- Re2CN3 (P21): DFT (r2SCAN) energy of formation 0.40 eV/atom
- BaFe(AsO4)2 (C2/m): r²SCAN+U volume 14.2 Å³/atom
- TaCoAs2 (P63/mmc): r²SCAN+rVV10 net moment 0.00 μB/atom
- Sr6LaCuAl4Os4O24 (P1): r²SCAN+U density 7.20 g/cm³
- MgTi2Se3 (P63/mmc), (10-10) surface: DFT (r2SCAN) surface energy 0.62 J/m2
- ZrTiVO6 (P21/c): r²SCAN+U density 5.08 g/cm³, energy above competing phases 10 meV/atom
- NaGaSe2 (I4/mcm): DFT (r2SCAN) electronic permittivity by r2SCAN 5.94
- SrGaO (P21/m): DFT (r2SCAN) volume 17.8 Å³/atom
- Sn2GeSi (P3): DFT (r2SCAN) volume 28.0 Å³/atom
- Ni2ScO3 (P21/m): r²SCAN+U net moment 0.00 μB/atom
- CrCoIrPdPtZn3 (P4/nmm): DFT (r2SCAN) volume 13.5 Å³/atom
- Bi2UO6 (P-3m1): r²SCANh calculated least direct gap 2.95 eV, density 10.09 g/cm³